Ta2Pb in I4/mmm by PBEsol -> Θ_D (elastic) 273.5 K
V5Ge in Cmmm by HSE06 -> Θ_D (elastic) 491.8 K
Sc3S4 in C2/m by PBEsol -> Θ_D (elastic) 482.5 K
Sn9Si in I-4 by MACE-MPA-0 (machine-learned potential) -> Θ_D (elastic) 153.6 K
SrPbF4 in R-3m by PBEsol -> Θ_D (elastic) 281.6 K
TiRhCu in C2/c by HSE06 -> Θ_D (elastic) 346.1 K
Au2GeSb in R3m by PBEsol -> Θ_D (elastic) 122.0 K
RbTlSe in R3m by HSE06 -> Θ_D (elastic) 106.0 K
BaLa2Ag in P4mm by PBEsol -> Θ_D (elastic) 152.9 K
In4NPAs2 in Amm2 by PET-MAD-S 1.6 (machine-learned potential) -> Θ_D (elastic) 261.1 K
Ir3In in I4/mmm by PBEsol -> Θ_D (elastic) 347.7 K
D022 MoNi3 in I4/mmm by PBEsol -> Θ_D (elastic) 488.1 K
B4NP2As in Pm by PET-MAD-S 1.6 (machine-learned potential) -> Θ_D (elastic) 769.4 K
CaCdF4 in I41/amd by PBEsol -> Θ_D (elastic) 384.3 K
BeZnTe2 in I-42d by PET-OMat-S+D3(BJ) (machine-learned potential) -> Θ_D (elastic) 268.1 K
Ba2LaTaO6 in C2/m by PBEsol -> Θ_D (elastic) 330.5 K
CdSb2 in Pna21 by PET-OMat-S (machine-learned potential) -> Θ_D (elastic) 163.6 K
H4SnNI3 in R3 by PBEsol -> Θ_D (elastic) 129.7 K
MgY2SnO6 in R-3 by LDA -> Θ_D (elastic) 487.2 K
CaPtSe6 in P-1 by PBEsol -> Θ_D (elastic) 180.9 K
Cu2SiSe3 in Imm2 by PBEsol -> Θ_D (elastic) 289.9 K
PdSb2 in Pnnm by WC -> Θ_D (elastic) 221.9 K
SrSnSSe in Pmm2 by PBEsol -> Θ_D (elastic) 234.6 K
K2Pb2Se3 in C2/m by PBEsol -> Θ_D (elastic) 128.3 K
Ti2Mo2C3N in Cmmm by PBEsol -> Θ_D (elastic) 796.8 K
Lu2AsTe in R3m by PBEsol -> Θ_D (elastic) 261.4 K
V2Pt3Pd in Pmm2 by PBEsol -> Θ_D (elastic) 386.9 K
Cr2InB2 in Cmmm by HSE06 -> Θ_D (elastic) 523.9 K
CaYPd2 in P4/mmm by PBEsol -> Θ_D (elastic) 257.7 K
PbCd3S4 in I-42m by PBEsol -> Θ_D (elastic) 131.5 K
Sc2SbSe in R-3m by PBEsol -> Θ_D (elastic) 341.2 K
NaTlFe2Se4 in C2 by PBEsol -> Θ_D (elastic) 126.9 K